Computed values

Crystal; Space group; Theory; Result; expt.
KCoCrSe3; P21/m, No. 11; r²SCAN shifted to the HSE06 gap; "long-wavelength limit of the optical refractive index n∞ 2.60; high-frequency relative permittivity 6.74; optical constant n at 589 nm 3.33; long-wavelength Δn 0.413; Δn(589 nm) 1.290; photon energy hν at the 1 per micron onset of direct absorption 2.04 eV"; -
V(CN2)F; Cmcm; r²SCAN+rVV10 shifted to the HSE06 gap; "long-wavelength limit of the optical refractive index n∞ 2.33; high-frequency relative permittivity 5.41; optical constant n at 589 nm 2.51; long-wavelength Δn 0.422; Δn(589 nm) 0.607; Abbe's number 7.3"; -
Cs4PbO3; P21; r²SCAN+rVV10 shifted to the HSE06 gap; "long-wavelength limit of the optical refractive index n∞ 1.99; high-frequency relative permittivity 3.94; optical constant n at 589 nm 2.09; long-wavelength Δn 0.043; Δn(589 nm) 0.068; Abbe's number 9.7"; -
YNb(PO4)2(SO4); Cc; r²SCAN shifted to the HSE06 gap; "long-wavelength limit of the optical refractive index n∞ 1.69; high-frequency relative permittivity 2.86; optical constant n at 589 nm 1.73; long-wavelength Δn 0.034; Δn(589 nm) 0.042; Abbe's number 25"; -
InTeS; P21/c, No. 14; r²SCAN+rVV10 shifted to the HSE06 gap; "long-wavelength limit of the optical refractive index n∞ 3.27; high-frequency relative permittivity 10.7; optical constant n at 589 nm 4.51; long-wavelength Δn 0.458; Δn(589 nm) 1.834; photon energy hν at the 1 per micron onset of direct absorption 1.09 eV"; -
LiAuS; Fddd; r²SCAN shifted to the HSE06 gap; "long-wavelength limit of the optical refractive index n∞ 2.54; high-frequency relative permittivity 6.44; optical constant n at 589 nm 2.76; long-wavelength Δn 0.039; Δn(589 nm) 0.130; photon energy hν at the 1 per micron onset of direct absorption 2.32 eV"; -
CsHg2F5; Immm, No. 71; r²SCAN shifted to the HSE06 gap; "long-wavelength limit of the optical refractive index n∞ 1.71; high-frequency relative permittivity 2.92; optical constant n at 589 nm 1.74; long-wavelength Δn 0.048; Δn(589 nm) 0.058; Abbe's number 33"; -
Zr3PoCl7; P1; r²SCAN+rVV10 shifted to the HSE06 gap; "long-wavelength limit of the optical refractive index n∞ 2.33; high-frequency relative permittivity 5.42; optical constant n at 589 nm 2.67; long-wavelength Δn 0.256; Δn(589 nm) 0.431; photon energy hν at the 1 per micron onset of direct absorption 1.21 eV"; -
Na2CaI2Br2; C2/m, No. 12; r²SCAN shifted to the HSE06 gap with spin–orbit coupling; "long-wavelength limit of the optical refractive index n∞ 1.81; high-frequency relative permittivity 3.28; optical constant n at 589 nm 1.86; long-wavelength Δn 0.058; Δn(589 nm) 0.068; Abbe's number 26"; -
ordered Na0.5Li0.5Cl; P4/mmm, No. 123; r²SCAN shifted to the HSE06 gap; "long-wavelength limit of the optical refractive index n∞ 1.63; high-frequency relative permittivity 2.67; optical constant n at 589 nm 1.65; long-wavelength Δn 0.000; Δn(589 nm) 0.000; Abbe's number 50"; -
In2Te2S; I41md, No. 109; r²SCAN+rVV10 shifted to the HSE06 gap; "long-wavelength limit of the optical refractive index n∞ 2.46; high-frequency relative permittivity 6.05; optical constant n at 589 nm 2.89; long-wavelength Δn 0.027; Δn(589 nm) 0.297; photon energy hν at the 1 per micron onset of direct absorption 1.96 eV"; -
LiPdCl4; P21/c, No. 14; r²SCAN+rVV10 shifted to the HSE06 gap; "long-wavelength limit of the optical refractive index n∞ 2.27; high-frequency relative permittivity 5.16; optical constant n at 589 nm 3.35; long-wavelength Δn 0.220; Δn(589 nm) 2.067; photon energy hν at the 1 per micron onset of direct absorption 2.02 eV"; -
BaTeO3; P21/c, No. 14; r²SCAN shifted to the HSE06 gap; "long-wavelength limit of the optical refractive index n∞ 1.87; high-frequency relative permittivity 3.48; optical constant n at 589 nm 1.90; long-wavelength Δn 0.115; Δn(589 nm) 0.127; Abbe's number 32"; -
NaGdHgF6; P3, No. 143; r²SCAN shifted to the HSE06 gap; "long-wavelength limit of the optical refractive index n∞ 1.63; high-frequency relative permittivity 2.65; optical constant n at 589 nm 1.64; long-wavelength Δn 0.013; Δn(589 nm) 0.014; Abbe's number 59"; -
Co3Al2Si3O12; Ia-3d, No. 230; r²SCAN+U shifted to the HSE06 gap; "long-wavelength limit of the optical refractive index n∞ 1.80; high-frequency relative permittivity 3.22; optical constant n at 589 nm 1.82; Abbe's number 54; photon energy hν at the 1 per micron onset of direct absorption 5.05 eV; calculated optical absorption onset relative to Eg 0.01 eV"; -
RbPbP; P3m1; r²SCAN+rVV10 shifted to the HSE06 gap; "long-wavelength limit of the optical refractive index n∞ 3.09; high-frequency relative permittivity 9.54; optical constant n at 589 nm 3.50; long-wavelength Δn 0.362; Δn(589 nm) 1.062; photon energy hν at the 1 per micron onset of direct absorption 0.99 eV"; -
Zr2Pt2InSb; I-42d, No. 122; r²SCAN shifted to the HSE06 gap; "long-wavelength limit of the optical refractive index n∞ 3.98; high-frequency relative permittivity 15.9; optical constant n at 589 nm 5.38; long-wavelength Δn 0.009; Δn(589 nm) 0.235; photon energy hν at the 1 per micron onset of direct absorption 1.48 eV"; -
K2CdGeBr6; R3; r²SCAN+rVV10 shifted to the HSE06 gap; "long-wavelength limit of the optical refractive index n∞ 2.07; high-frequency relative permittivity 4.27; optical constant n at 589 nm 2.20; long-wavelength Δn 0.024; Δn(589 nm) 0.023; photon energy hν at the 1 per micron onset of direct absorption 3.10 eV"; -
KNiGa2(PO4)3·2H2O; C2/c, No. 15; r²SCAN+U shifted to the HSE06 gap; "long-wavelength limit of the optical refractive index n∞ 1.59; high-frequency relative permittivity 2.54; optical constant n at 589 nm 1.61; long-wavelength Δn 0.029; Δn(589 nm) 0.030; Abbe's number 72"; -
TlAg2(CO3)2; P-1, No. 2; r²SCAN shifted to the HSE06 gap; "long-wavelength limit of the optical refractive index n∞ 3.13; high-frequency relative permittivity 9.79; optical constant n at 589 nm 1.39; long-wavelength Δn 2.269; Δn(589 nm) 0.902; photon energy hν at the 1 per micron onset of direct absorption 0.96 eV"; -
Ba3GeI2; Fddd, No. 70; r²SCAN+rVV10 shifted to the HSE06 gap; "long-wavelength limit of the optical refractive index n∞ 2.97; high-frequency relative permittivity 8.84; optical constant n at 589 nm 2.49; long-wavelength Δn 0.078; Δn(589 nm) 0.347; photon energy hν at the 1 per micron onset of direct absorption 0.71 eV"; -
Hf2Se3S3; Pm; r²SCAN+rVV10 shifted to the HSE06 gap; "long-wavelength limit of the optical refractive index n∞ 2.86; high-frequency relative permittivity 8.21; optical constant n at 589 nm 3.44; long-wavelength Δn 0.390; Δn(589 nm) 0.967; photon energy hν at the 1 per micron onset of direct absorption 1.97 eV"; -
BaS3; P-421m, No. 113; r²SCAN+rVV10 shifted to the HSE06 gap; "long-wavelength limit of the optical refractive index n∞ 2.39; high-frequency relative permittivity 5.71; optical constant n at 589 nm 2.53; long-wavelength Δn 0.137; Δn(589 nm) 0.181; photon energy hν at the 1 per micron onset of direct absorption 2.61 eV"; -
CuCo2Fe3(PO4)6; R3; r²SCAN+U shifted to the HSE06 gap; "long-wavelength limit of the optical refractive index n∞ 2.16; high-frequency relative permittivity 4.64; optical constant n at 589 nm 2.68; long-wavelength Δn 0.060; Δn(589 nm) 0.261; photon energy hν at the 1 per micron onset of direct absorption 1.80 eV"; -
ferroelectric Sn2P2S6; -; r²SCAN shifted to the HSE06 gap; "long-wavelength limit of the optical refractive index n∞ 2.61; high-frequency relative permittivity 6.81; optical constant n at 589 nm 2.82; long-wavelength Δn 0.089; Δn(589 nm) 0.117; Abbe's number 9.3"; refractive index 2.8 (single crystal, at 1313 nm)
LiSrAl3N4; P-1, No. 2; r²SCAN shifted to the HSE06 gap; "long-wavelength limit of the optical refractive index n∞ 2.08; high-frequency relative permittivity 4.33; optical constant n at 589 nm 2.13; long-wavelength Δn 0.049; Δn(589 nm) 0.059; Abbe's number 30"; -
TmI3; C2/m; r²SCAN+rVV10 shifted to the HSE06 gap; "long-wavelength limit of the optical refractive index n∞ 2.09; high-frequency relative permittivity 4.36; optical constant n at 589 nm 2.18; long-wavelength Δn 0.036; Δn(589 nm) 0.048; Abbe's number 17"; -
BiTeBr; P63mc, No. 186; r²SCAN shifted to the HSE06 gap with spin–orbit coupling; "long-wavelength limit of the optical refractive index n∞ 3.44; high-frequency relative permittivity 11.8; optical constant n at 589 nm 3.66; long-wavelength Δn 0.590; Δn(589 nm) 0.247; photon energy hν at the 1 per micron onset of direct absorption 0.80 eV"; -
RbAs2Se4; P-1, No. 2; r²SCAN+rVV10 shifted to the HSE06 gap; "long-wavelength limit of the optical refractive index n∞ 3.07; high-frequency relative permittivity 9.44; optical constant n at 589 nm 3.86; long-wavelength Δn 0.708; Δn(589 nm) 1.475; photon energy hν at the 1 per micron onset of direct absorption 2.18 eV"; -
K3ReF8; P63mc, No. 186; r²SCAN shifted to the HSE06 gap; "long-wavelength limit of the optical refractive index n∞ 1.52; high-frequency relative permittivity 2.30; optical constant n at 589 nm 1.53; long-wavelength Δn 0.001; Δn(589 nm) 0.000; Abbe's number 60"; -
CaNi2(P2O7)2; P1, No. 1; r²SCAN+U shifted to the HSE06 gap; "long-wavelength limit of the optical refractive index n∞ 2.29; high-frequency relative permittivity 5.25; optical constant n at 589 nm 1.58; long-wavelength Δn 1.127; Δn(589 nm) 0.811; photon energy hν at the 1 per micron onset of direct absorption 1.13 eV"; -
ZnPuF5; C2/c, No. 15; r²SCAN shifted to the HSE06 gap; "long-wavelength limit of the optical refractive index n∞ 1.50; high-frequency relative permittivity 2.25; optical constant n at 589 nm 1.51; long-wavelength Δn 0.028; Δn(589 nm) 0.030; Abbe's number 75"; -